PtPd7Mg4 (space group P-1) by r2SCAN => field gradient Vzz (Pt) 11.8 ×10²¹ V/m², field gradient's asymmetry (Pt) 0.84
YCu7O12 (space group Im-3), at 600 K by r2SCAN => frequency below which heat is carried (50%) 68 cm-1, frequency below which heat is carried (90%) 231 cm-1
AuCu5Pt6 (space group Immm), Au-197 Mossbauer data by r2SCAN => quadrupole splitting (Au) -0.64 mm/s, field gradient Vzz (Au) -5.84 ×10²¹ V/m², field gradient's asymmetry (Au) 0.44
CaCuAu (space group P-6m2) by r2SCAN => field gradient Vzz (Au) 23.4 ×10²¹ V/m², field gradient's asymmetry (Au) 0.00, quadrupole coupling size (Au) 309 MHz, highest NQR line (Au) 154 MHz
ZnPt6Rh2 (space group C2/m) by r2SCAN => field gradient Vzz (Rh) -0.17 ×10²¹ V/m², field gradient's asymmetry (Rh) 0.33
hafnia (space group Pca21), Mn interstitial defect, under the most favorable growth conditions for the defect by r2SCAN with HSE06 band edges (remark: further charges may be stable) => formation energy with Fermi level at valence band top (charge +1) 0.77 eV
InFe2Hf3 (space group P4/mmm) by r2SCAN => mean spins by Hirshfeld partitioning (Fe) 1.51 μB
CaZnGe (space group P-6m2), holes by r2SCAN+SOC (remark: The undoped crystal's own electrons and holes change the coefficient by 10 μV/K or more up to 10²¹ per cm³ at 300 K, up to 10²¹ at 600 K and up to 10²¹ at 900 K, and the second set's often at heavier doping and lower temperature too. Those values, of which some even have their sign reversed, hang on the overlap, and on giving electrons and holes the same relaxation time. r2SCAN can close a real gap. HSE06 gives these bands no gap) => highest power factor over relaxation time (300 K) 0.23 ×10¹⁰ W/(m K² s), highest power factor over relaxation time (600 K) 1.2 ×10¹⁰ W/(m K² s)
InAuPtMg (space group P4mm), Au-197 Mossbauer data by r2SCAN => quadrupole splitting (Au) -1.04 mm/s, field gradient Vzz (Au) -9.84 ×10²¹ V/m², field gradient's asymmetry (Au) 0.00
CoFr2Cl5 (space group I4mm) by r2SCAN+U+rVV10 => mean electron mass 3.80 electron masses
Zn3Fe2 (space group I4/mmm) by r2SCAN+SOC => magnetic anisotropy constant 0.20 MJ/m³, magnetic anisotropy energy 0.040 meV per magnetic atom, magnetic anisotropy field 0.54 T, magnetic hardness parameter 0.54, bound on the energy product 175 kJ/m³
GaAsP (P content 6.25%)/In0.4375Al0.4375Ga0.125P on GaAs(001) by HSE06+SOC => electron barrier from the first layer into the second 0.190 eV
Na3Hg2IrO6 (space group C2/m), 193Ir Mössbauer spectrum by r2SCAN => quadrupole splitting (Ir) 1.61 mm/s, field gradient Vzz (Ir) 10.4 ×10²¹ V/m², field gradient's asymmetry (Ir) 0.04
ScK2SbTe4 (space group P2/m) by r2SCAN+rVV10 shifted to the HSE06 gap => calculated onset above band gap 0.09 eV, direct absorption at 589 nm 25 per μm
Pt3RuLa2Si4 (space group P-4m2) by r2SCAN => field gradient Vzz (Ru) -3.77 ×10²¹ V/m²
Mg2Li2P3O9N (space group P213), P vacancy defect by r2SCAN with HSE06 band edges => transition level above valence band (-2/-3) 4.10 eV